## Mg3 N2 in Pn-3m, #224
derived from r2SCAN and from the RPA on formation and cohesion (on r2SCAN's orbitals) results
disagreement between the RPA's formation energy and the functional's: 0.002 eV per atom

## Cs2 Pt3 Se4 in Fmmm, #69
DFT-HSE06 results
calculated least direct gap: 2.44 eV
density: 7.04 g/cm³
energy above competing phases: -50 meV/atom

## Lu3 Os4 Si13 in Pm-3n, #223, (100)-oriented surface
DFT-r2SCAN results
surface energy: 1.6 J/m²

## Br3 Li6 N1 in P2_1/c, #14
DFT-r2SCAN results
bulk modulus: 26 GPa

## rhombohedral Al4C3
r2SCAN+rVV10 results
bulk modulus: 173 GPa
experimental value: bulk modulus 233 GPa

## Bi1 Br1 O2 Ra1 in Cmcm, #63
DFT-HSE06 results
calculated least direct gap: 4.12 eV

## Ge4 Hf4 Sc1 Ta1 in P4/m, #83
DFT-r2SCAN results
formation energy: -0.7 eV per atom

## Ba2 O5 S1 in Ibam, #72
DFT-r2SCAN results
density: 4.00 g/cm³
cohesive energy: 5.03 eV/atom

## Cr2 Ga6 Zr3 in Pmmn, #59
DFT-PBEsol results
shear modulus: 89 GPa
Young's modulus: 217 GPa

## Fe1 Sn1 in P4/mmm, #123
DFT-r2SCAN results
formation energy: 0.5 eV per atom

## Ag1 Al2 Au7 in I4/mmm, #139, (105)-oriented surface
DFT-r2SCAN results
work function: 4.7 eV

## Ti1 V5 in P-1, #2, (122)-oriented surface
DFT-PBEsol results
surface energy: 2.6 J/m²

## TiMo in Cmmm
r2SCAN+DMFT at 600 K with a fixed double counting results
magnetic ions' share of the states at the poorer edge of the gap by DMFT, taken as 0 if there is no gap or a wide band sets it: 0.00 %

## B3 Fe1 Rh6 in Cmc2_1, #36
DFT-r2SCAN results
calculated band gap: 0.0 eV

## F2 O1 Se1 in Pca2_1, #29
r2SCAN+rVV10 results
shear modulus: 7 GPa
Young's modulus: 19 GPa

## MnFeAl in P63/mmc
DFT-r2SCAN results
largest atomic moment: 3.48 μB
magnetisation: 1.73 T
size of the spin polarisation at Fermi level: 40 %
lead of parallel spins over the best other order: 27 meV per magnetic atom